Calculated properties

amorphous oxide of In and Ga in the atomic ratio 1:1, Ga atom (bonded to 5 O; 3.75 Å from the defect) at an O vacancy with one H 3.0 Å away (charge +1; as H on metal; the missing O was bonded to 2 In and 2 Ga; the metals nearest to the vacant site are In at 2.2 Å, Ga at 2.4 Å, Ga at 2.4 Å, In at 2.8 Å and Ga at 3.4 Å)
functional: DFT-r2SCAN
remark: such values missed their lab check; a learned potential made the glass
C_Q (e²qQ/h) of ⁷¹Ga: 12.9 MHz
η (EFG): 0.38

amorphous oxide of Ga and Zn in the atomic ratio 2:1, Ga atom (bonded to 4 O; 4.00 Å from the defect) at interstitial H (charge +1; as a hydroxyl; nearest metals Ga at 2.3 Å, Zn at 2.5 Å, Zn at 2.5 Å, Ga at 2.9 Å and Ga at 3.1 Å)
functional: HSE06 on r²SCAN geometries
remark: such values missed their lab check; a learned potential made the glass
C_Q (e²qQ/h) of ⁷¹Ga: -10.9 MHz

amorphous oxide of In and Ga in the atomic ratio 1:5, Ga atom (bonded to 5 O; 3.87 Å from the defect) at an O vacancy (charge 0; the missing O was bonded to 3 Ga; nearest metals Ga at 1.7 Å, Ga at 2.2 Å, Ga at 2.2 Å, Ga at 3.4 Å and Ga at 3.5 Å)
functional: LAK on r²SCAN geometries
remark: such values missed their lab check; a learned potential made the glass; includes a lasting rearrangement of the glass
C_Q (e²qQ/h) of ⁷¹Ga: 20.4 MHz

amorphous oxide of Ga and Zn in the atomic ratio 5:1, Ga atom (bonded to 4 O; to 5 O without the defect; 2.39 Å from the defect) at an O vacancy (charge 0; the missing O was bonded to 3 Ga; nearest metals Ga at 1.5 Å, Ga at 1.7 Å, Ga at 2.4 Å, Ga at 3.1 Å and Ga at 3.4 Å)
functional: DFT-r2SCAN
remark: such values missed their lab check; a learned potential made the glass
C_Q (e²qQ/h) of ⁷¹Ga: -25.7 MHz
η (EFG): 0.85

amorphous InGaZnO_x (In/Ga/Zn molar ratio 2/3/1), Ga atom (bonded to 5 O; 3.55 Å from the defect) at an O vacancy (charge +2; the missing O was bonded to 1 In and 2 Ga; nearest metals Ga at 2.4 Å, In at 2.5 Å, Ga at 3.4 Å, In at 3.4 Å and Ga at 3.4 Å)
functional: HSE06 on r²SCAN geometries
remark: such values missed their lab check; a learned potential made the glass; includes a lasting rearrangement of the glass; the sign means little, as η is near 1
C_Q (e²qQ/h) of ⁷¹Ga: 13.1 MHz

a-InGaZnO4 obtained at a quenching rate of 3 K ps⁻¹, Ga atom (bonded to 4 O; 3.22 Å from the defect) at an O vacancy with one H 2.3 Å away (charge -1; as H on metal; the missing O was bonded to 2 In and 1 Ga; the metals nearest to the vacant site are Ga at 1.4 Å, In at 1.8 Å, In at 2.2 Å, Ga at 3.3 Å and Zn at 3.5 Å)
functional: HSE06 on r²SCAN geometries
remark: such values missed their lab check; a learned potential made the glass; metals trap two of the electrons, and in HSE06 such forms are almost never as stable as charge +1; the sign means little, as η is near 1
C_Q (e²qQ/h) of ⁷¹Ga: -15.5 MHz

glassy Ga2O3, Ga atom (bonded to 4 O; to 5 O without the defect; 3.47 Å from the defect) at an O vacancy (charge 0; the missing O was bonded to 3 Ga; nearest metals Ga at 1.6 Å, Ga at 1.7 Å, Ga at 1.8 Å, Ga at 3.2 Å and Ga at 3.4 Å)
functional: DFT-r2SCAN
remark: such values missed their lab check; a learned potential made the glass
C_Q (e²qQ/h) of ⁷¹Ga: 26.9 MHz
η (EFG): 0.01

amorphous oxide of In and Ga in the atomic ratio 1:2, Ga atom (bonded to 5 O at 1.85 to 2.08 Å), quenched, defect-free, sample ID 4
functional: LAK on r²SCAN geometries
remark: such values missed their lab check; a learned potential made the glass
C_Q (e²qQ/h) of ⁷¹Ga: -11.5 MHz

amorphous oxide of Ga and Zn in the atomic ratio 1:1, Ga atom (bonded to 4 O at 1.78 to 1.88 Å), quenched, defect-free, sample ID 4
functional: r²SCAN with semicore states
remark: such values missed their lab check; a learned potential made the glass
C_Q (e²qQ/h) of ⁷¹Ga: -17.6 MHz

amorphous InGaZnO_x (In/Ga/Zn molar ratio 3/2/1), Ga atom (bonded to 5 O at 1.84 to 2.19 Å), quenched, defect-free, sample ID 7
functional: r²SCAN with semicore states
remark: such values missed their lab check; a learned potential made the glass; the sign means little, as η is near 1
C_Q (e²qQ/h) of ⁷¹Ga: -19.1 MHz

amorphous In-Ga oxide (In:Ga = 2:1), Ga atom (bonded to 4 O; 2.45 Å from the defect) at interstitial H (charge -1; as a hydroxyl; nearest metals Ga at 2.3 Å, Ga at 2.4 Å, In at 2.6 Å, In at 2.8 Å and Ga at 3.0 Å)
functional: LAK on r²SCAN geometries
remark: such values missed their lab check; a learned potential made the glass; it may ionize in a larger cell; metals trap two of the electrons, and in HSE06 such forms are almost never as stable as charge +1; includes a lasting rearrangement of the glass
C_Q (e²qQ/h) of ⁷¹Ga: -14.6 MHz

amorphous In-Ga-Zn oxide (In:Ga:Zn = 1:4:1), Ga atom (bonded to 4 O; 2.63 Å from the defect) at interstitial H (charge -1; as H on metal; nearest metals Ga at 1.7 Å, Zn at 1.9 Å, Ga at 2.5 Å, Ga at 2.6 Å and Ga at 3.2 Å)
functional: DFT-r2SCAN
remark: such values missed their lab check; a learned potential made the glass; usually not the lowest form at this charge
C_Q (e²qQ/h) of ⁷¹Ga: 13.0 MHz
η (EFG): 0.09